First-principles data

Task: estimate the r²SCAN on HSE06 geometries result for Ga on Al's site next to interstitial H in wurtzite AlN (space group P63mc) (charge 0, spin 1/2, about Cs symmetry, nucleus: N with 4 Al at 1.88 to 1.93 Å and 1 H at 2.11 Å, 2.11 Å from the atom with the most spin) (remark: this charge is never the stable one; in a test radical the isotropic part was over 25% off the all-electron value).
Answer: isotropic ¹⁴N hfcc 14.5 MHz and ¹⁴N anisotropic hyperfine constant b (A∥ = a + 2b) 3.74 MHz

Task: estimate the RPBE on rescaled r²SCAN geometries result for a C<sub>i</sub> center in hexagonal rhenium (space group P6<sub>3</sub>/mmc) (lowest-energy site, C coordinated by 6 Re, relative to C in diamond) (remark: the same calculation in r2SCAN missed its lab check on heats of solution).
Answer: E<sub>sol</sub> (no ZPE) 0.17 eV

Q: What does r²SCAN+rVV10//rev-vdW-DF2 give for Cl loss from SiCl<sub>4</sub>* to give SiCl<sub>3</sub>* and Cl* on the Si-terminated (112) facet of tetragonal-phase WSi<sub>2</sub> already covered by 4.8 Cl adatoms per nm² (1.24 nm² of surface per periodic cell) (remark: not checked against measurements; the surface itself rearranges; the layer rearranges into a higher form than its reference, and a lower one may exist)?
A: The energy of reaction with all species adsorbed separately is -0.18 eV.

Task: estimate the HSE06 result for a La<sub>Hf</sub> center in ferroelectric orthorhombic hafnia (charge 0, spin 1/2, about C1 symmetry, nucleus: Hf with 7 O at 2.03 to 2.27 Å, 4.01 Å from the atom with the most spin) (remark: a lower, rearranged state exists; the electron may be partly the host's own).
Answer: integrated spin magnetization in the atom's Voronoi volume 0.007 electrons, atomic p spin population ρ<sub>p</sub> (PAW sphere) 0.002 electrons and atomic d spin population ρ<sub>d</sub> (PAW sphere) 0.003 electrons